Computed values

crystal  space group  system  theory  remark  result
bare Co(0001) slab  -  surface Co atom (bonded to 2 H and 9 Co; 0.1 Å above the adsorbate-free surface's top heavy atom) beside reacted Si2H6 (split into H4Si2 (on Co) and 2 × H (on Co)), adsorption density 1.19 nm⁻²  r2SCAN on r2SCAN+rVV10 geometries  other products may be lower  Bader atomic charge q(Co) in the electronic ground state 0.16 e; Bader charge on Co in the core-hole state, including the charge of the hole 0.01 e; Co local magnetic moment (spin part, ground state) 1.82 μB; spin magnetic moment localised on the cobalt site with the core-level vacancy present 0.40 μB
single Co atom on free-standing monolayer 1H-WSe₂ with a single W vacancy  -  in its adsorbed configuration, reached from the upper face  r2SCAN+rVV10  -  Bader charge on the Co atom 0.57 e; Hirshfeld magnetic moment of Co 1.26 μB; total spin magnetic moment 3 μB; nearest-neighbor Co–Se distance 2.38 Å
titanium nitride (TiN)  Fm3̄m, cubic  vacancy-mediated Co diffusion, substitutional on the Ti site, paired with V_Ti  DFT (r2SCAN)  -  Bader charge of Co in the lowest-energy configuration 0.95 e; Co magnetic moment in the lowest-energy configuration 1.95 μB; ground-state relaxation volume -3.9 Å³; shortest Co-N distance in the lowest-energy state 2.11 Å
CoSi₂(111) (bare, Si-Co-Si termination)  -  Co atom (bonded to 7 C, and to Si of the surface) of intact adsorbed CoCp(CO)2, adsorption density 0.91 nm⁻²  r2SCAN on r2SCAN+rVV10 geometries  partly dissociated, with a bond stretched by over 18%  Bader atomic charge q(Co) in the electronic ground state 0.46 e; Bader charge on Co in the core-hole state, including the charge of the hole 0.35 e; adsorbate's uptake of Bader electrons in response to core ionisation (overstates the charge transfer) 0.98
tantalum (Ta)  Im3̄m, cubic  Co_Ta defect  DFT (r2SCAN)  -  Bader charge on Co -0.82 e; atomic magnetic moment of cobalt 1.38 μB; relaxation volume -7.1 Å³; shortest Co-Ta interatomic distance 2.79 Å
one Co atom on free-standing pristine monolayer 1T-TiS2  -  where it lands  r2SCAN+rVV10  -  Bader charge on the Co atom 0.65 e; nearest-neighbor Co–S distance 2.16 Å; nearest-neighbor Co–Ti distance 2.77 Å
Co atom dissolved interstitially in amorphous GeSe₂  -  defect charge 0, energetically preferred site of each cell, arithmetic mean over cells  DFT (r2SCAN)  a learned potential made the glass; the guest binds to a flaw of the glass in some cells  Bader charge on the Co atom 0.54 e; total spin magnetic moment 1.7 μB
Co adatom on free-standing 1L 1H-WS₂ with one top-face S atom exchanged for O  -  adsorbed from below  r2SCAN+rVV10  -  Bader charge on the Co atom 0.50 e; Hirshfeld magnetic moment of Co 1.12 μB; total spin magnetic moment 1 μB; nearest-neighbor Co–S distance 2.10 Å; nearest-neighbor Co–W distance 2.52 Å
vanadium nitride (VN)  P6̄m2, hexagonal  Co_V defect  DFT (r2SCAN)  -  Bader charge on Co 0.82 e; atomic magnetic moment of cobalt 1.83 μB; relaxation volume -0.2 Å³; shortest Co-N interatomic distance 2.11 Å; shortest Co-V interatomic distance 2.60 Å
dimolybdenum carbide (Mo₂C)  Pbcn, orthorhombic  vacancy-mediated Co diffusion, on the Mo site, paired with a V_Mo, axes a < c < b  DFT (r2SCAN)  -  Bader charge of Co in the lowest-energy configuration 0.39 e; Co magnetic moment in the lowest-energy configuration 1.29 μB; ground-state relaxation volume -8.1 Å³; shortest Co-C distance in the lowest-energy state 1.98 Å
Co atom dissolved interstitially in amorphous CaMgSi₂O₆  -  defect charge +2, ensemble average over cells  DFT (r2SCAN)  a learned potential made the glass  Bader charge on the cobalt (Co) atom before migration 1.34 e; M_tot at the migration IS 3 μB; minimum Co–neighbour separation at the beginning of the migration path 1.91 Å; elastic strain energy of the glass network at the start of migration 3.40 eV
tantalum disilicide (TaSi₂)  P6₂22, hexagonal  Co diffusing interstitially  DFT (r2SCAN)  -  Bader charge of Co in the lowest-energy configuration -1.99 e; Co magnetic moment in the lowest-energy configuration 0.0 μB; ground-state relaxation volume 12.7 Å³; shortest Co-Si distance in the lowest-energy state 2.09 Å; shortest Co-Ta distance in the lowest-energy state 2.67 Å